DFT results

At the MACE-MPA-0 (machine-learned potential) level, tetragonal ordered Zr₄NiAl₀.₅Ga₀.₅ (space group P422) shows a polycrystalline shear wave velocity of 2.284 km s⁻¹ and a Debye temperature from elastic constants of 283.5 K.

According to r2SCAN, Zr substituting for Sc in Lu2ScAlO6 (space group C2/m) (1 in 4) has a total magnetization of the cell of 1 μ_B and a largest local spin magnetic moment μ_spin of 0.308 μ_B.